Calculated properties

bilayer of GaSe-type GaInTe2 (Te-Ga-In-Te from the bottom) in AbbA BaaB stacking, stacking sequence read from the bottom up, capital letters denote anions
functional: LDA
remark: not checked against measurements
VB edge position relative to E_vac on the upper side: -5.221 eV
conduction band minimum relative to the top vacuum level: -4.488 eV

a bilayer of BiTeBr (Te-Bi-Br from the bottom) in AbC AcB stacking, sites lettered from the bottom, anions in capitals
functional: rev-vdW-DF2
remark: not checked against measurements
VB edge position relative to E_vac on the upper side: -6.681 eV

a CuInP2S6-type monolayer of CuSbP2S6, relaxed from a polar start, dipole pointing up
functional: r²SCAN+rVV10
remark: not checked against measurements; another form is lower than the polar one
vacuum-aligned VBM (top-side vacuum, at fractional distance 0.53 from Γ to M): -5.788 eV
CBM at K vs. vacuum (top surface): -3.813 eV

an SnS-type monolayer of PbSnSSe (Sn and S above, Pb and Se below), relaxed from a polar start
functional: LDA
remark: not checked against measurements
VB edge position relative to E_vac on the upper side: -4.803 eV
conduction band minimum relative to the top vacuum level: -3.693 eV

bilayer of WSiGeN4 (N-Ge-N-W-N-Si-N from the bottom) on WSiGeN4 (N-Si-N-W-N-Ge-N from the bottom) in AbBcBbA CbBaBbC stacking, stacking sequence read from the bottom up, capital letters denote anions
functional: r²SCAN+rVV10
remark: not checked against measurements
VBM at Γ relative to the vacuum level above: -4.948 eV
fraction of the VBM probability density in layer 1 from the bottom: 50 %
fraction of the VBM probability density in layer 2 from the bottom: 50 %
CBM at K vs. vacuum (top surface): -3.245 eV
layer 1 character of the conduction-band minimum (bottom layer = 1): 50 %
layer 2 character of the conduction-band minimum (bottom layer = 1): 50 %

untwisted (0°) bilayer MgCl₂ in the AbC BcA registry, stacking sequence read from the bottom up, capital letters denote anions
functional: HSE06 on r²SCAN+rVV10 geometries
remark: not checked against measurements
valence band edge Ev relative to the upper vacuum level (at fractional position 0.21 along the line from Γ to K): -9.144 eV
fraction of the VBM probability density in layer 1 from the bottom: 50 %
fraction of the VBM probability density in layer 2 from the bottom: 50 %

AbbA CbbC-stacked GaSe-type In₂SeTe bilayer, upper layer Se-In-In-Te and lower layer Te-In-In-Se from the bottom, stacking sequence read from the bottom up, capital letters denote anions
functional: optB86b-vdW
remark: not checked against measurements
VB edge position relative to E_vac on the upper side: -5.323 eV
conduction band minimum relative to the top vacuum level: -4.564 eV

PtSSe(S-Pt-Se)/PtS₂ in AbC AbC stacking, PtSSe on top and its atoms listed from the bottom, atomic planes listed from the bottom, A/B/C for anions, layers strained to share one in-plane unit cell
functional: rev-vdW-DF2
remark: not checked against measurements
VB edge position relative to E_vac on the upper side: -5.031 eV
conduction band minimum relative to the top vacuum level: -4.445 eV